Crystal  System  Functional  Remark  Result
H-saturated Si(100)-2×1 (two H per dimer, one on each Si)  reaction Si-H* + SiH4 → Si-SiH3* + H2 (ligand exchange on a hydrogen-ended surface), lateral cell size 1.18 nm²  r2SCAN+rVV10  -  zero-point correction to the activation barrier (from the adsorbed state) -0.06 eV; zero-point correction to the transition-state energy (relative to the separated reactants) -0.02 eV; zero-point correction to the adsorption energy before reaction 0.04 eV; zero-point correction to the reaction energy (from the separated reactants to the separated products) -0.11 eV
Si0.5Ge0.5(100), with OH on each dimer's Si and H on its Ge, on alternate sides of the row  etch step (*Ge)(*GeH)(*Si)Si(OH) + HF(g) → (*Ge)(*GeH)(*Si)SiF + H2O(g) (HF replacing OH), at the Si that starts bonded to O at 1.66, Si at 2.36, Ge at 2.40 and Ge at 2.47 Å, whose 1.66 Å bond breaks, 1.22 nm² cell  r2SCAN+rVV10  one random arrangement of the alloy  zero-point correction to the activation barrier (from the adsorbed state) -0.03 eV; zero-point correction to the transition-state energy (relative to the separated reactants) 0.05 eV; zero-point correction to the adsorption energy before reaction 0.08 eV; zero-point correction to the reaction energy (from the separated reactants to the separated products) 0.03 eV
α-cristobalite SiO2(101) surface with a coverage of 4.9 F/nm²  etch step (*O)3SiF + CF2(g) → (*O)2SiF-CF2-*O (CF2 inserting into the Si-O back bond), 1.63 nm² slab model  r2SCAN+rVV10  -  zero-point correction to the activation barrier (from the adsorbed state) 0.04 eV; zero-point correction to the transition-state energy (relative to the separated reactants) 0.06 eV; zero-point correction to the adsorption energy before reaction 0.02 eV; zero-point correction to the reaction energy (from the separated reactants to the product) 0.11 eV